Q: What does Boltzmann equation in r2SCAN+U give for WBO3 (space group P6_3/m)?
A: The share of the lattice thermal conductivity that is tunnelling between modes at 300 K by the Boltzmann equation in r2SCAN+U is 0.68 % and the mean width of the phonons, as a share of their frequency, at 300 K by the Boltzmann equation in r2SCAN+U is 1.04 %.

Q: What does Boltzmann equation in r2SCAN+U give for Nd4NiMn3O12 (space group P-1)?
A: The share of the lattice thermal conductivity that is tunnelling between modes at 300 K by the Boltzmann equation in r2SCAN+U is 8.73 % and the mean width of the phonons, as a share of their frequency, at 300 K by the Boltzmann equation in r2SCAN+U is 2.09 %.

Task: estimate the Boltzmann equation in r2SCAN+U result for Li4Fe2Cr3V3O16 (space group Cm).
Answer: share of the lattice thermal conductivity that is tunnelling between modes at 300 K by the Boltzmann equation in r2SCAN+U 20.58 % and mean width of the phonons, as a share of their frequency, at 300 K by the Boltzmann equation in r2SCAN+U 2.77 %

Task: estimate the Boltzmann equation in r2SCAN+U result for AgCu3O4 (space group P4_2/m).
Answer: share of the lattice thermal conductivity that is tunnelling between modes at 300 K by the Boltzmann equation in r2SCAN+U 1.97 % and mean width of the phonons, as a share of their frequency, in r2SCAN+U at 300 K 1.1 %

Task: estimate the Boltzmann equation in r2SCAN+U result for WMo2O6 (space group Pbcn).
Answer: share of the lattice thermal conductivity that is tunnelling between modes at 300 K by the Boltzmann equation in r2SCAN+U 2.56 % and mean width of the phonons, as a share of their frequency, at 300 K by the Boltzmann equation in r2SCAN+U 0.89 %

Q: What does Boltzmann equation in r2SCAN+U give for Pb2MoO4 (space group P2_1/c)?
A: The share of the lattice thermal conductivity that is tunnelling between modes at 300 K by the Boltzmann equation in r2SCAN+U is 8.10 % and the mean width of the phonons, as a share of their frequency, at 300 K by the Boltzmann equation in r2SCAN+U is 3.77 %.

Q: What does Boltzmann equation in r2SCAN+U give for RaCu2O4 (space group Cmmm)?
A: The share of the lattice thermal conductivity that is tunnelling between modes at 300 K by the Boltzmann equation in r2SCAN+U is 2.28 %, the ratio of the lattice thermal conductivity in r2SCAN+U at 300 K in the best direction to that in the worst is 6.8, the lattice thermal conductivity in r2SCAN+U at 300 K in the worst direction is 3.63 W/(m K), the mean width of the phonons, as a share of their frequency, in r2SCAN+U at 300 K is 1.5 % and the mean lattice thermal conductivity at 300 K by the Boltzmann equation in r2SCAN+U is 11.05 W/(m K).

Task: estimate the Boltzmann equation in r2SCAN+U result for Sr6Ni5O15 (space group P321).
Answer: share of the lattice thermal conductivity that is tunnelling between modes at 300 K by the Boltzmann equation in r2SCAN+U 46.81 % and mean width of the phonons, as a share of their frequency, in r2SCAN+U at 300 K 5.2 %

Q: What does Boltzmann equation in r2SCAN+U give for WSi2O6 (space group C2/c)?
A: The share of the lattice thermal conductivity that is tunnelling between modes at 300 K by the Boltzmann equation in r2SCAN+U is 7.00 % and the mean width of the phonons, as a share of their frequency, at 300 K by the Boltzmann equation in r2SCAN+U is 1.80 %.

Q: What does Boltzmann equation in r2SCAN+U+rVV10 give for AlMoF6 (space group R32)?
A: The share of the lattice thermal conductivity that is tunnelling between modes at 300 K by the Boltzmann equation in r2SCAN+U is 6.92 % and the mean width of the phonons, as a share of their frequency, at 300 K by the Boltzmann equation in r2SCAN+U is 1.71 %.

Q: What does Boltzmann equation in r2SCAN+U give for Ni5O8 (space group C2/m)?
A: The share of the lattice thermal conductivity that is tunnelling between modes at 300 K by the Boltzmann equation in r2SCAN+U is 0.65 % and the mean width of the phonons, as a share of their frequency, in r2SCAN+U at 300 K is 0.6 %.

Task: estimate the Boltzmann equation in r2SCAN+U result for Li2Mn2OF6 (space group P-1).
Answer: share of the lattice thermal conductivity that is tunnelling between modes at 300 K by the Boltzmann equation in r2SCAN+U 26.30 % and mean width of the phonons, as a share of their frequency, at 300 K by the Boltzmann equation in r2SCAN+U 4.35 %

Q: What does Boltzmann equation in r2SCAN+U give for Ca2Fe3Sb(PO4)6 (space group R3)?
A: The share of the lattice thermal conductivity that is tunnelling between modes at 300 K by the Boltzmann equation in r2SCAN+U is 59.56 % and the mean width of the phonons, as a share of their frequency, in r2SCAN+U at 300 K is 6.3 %.

Q: What does Boltzmann equation in r2SCAN+U give for Zn2VO4 (space group Imma)?
A: The share of the lattice thermal conductivity that is tunnelling between modes at 300 K by the Boltzmann equation in r2SCAN+U is 9.58 % and the mean width of the phonons, as a share of their frequency, in r2SCAN+U at 300 K is 3.6 %.